Computed values

Fe5Ni7(100) surface [C2/m], 5.3 Å film; r2SCAN; total magnetic moment per atom 1.73 Bohr magnetons per atom
Sr2CoPtO6(100) surface [I4/m], 7.9 Å film; r2SCAN; total magnetic moment per atom 0.47 Bohr magnetons per atom
Fe3AlSi2 [P6/mmm]; r2SCAN; total magnetic moment per atom 0.79 Bohr magnetons per atom
CuSO4 [P21/m], sheet, 3 layers; rVV10 (remark: not the ground state); total magnetic moment per atom 0.17 Bohr magnetons per atom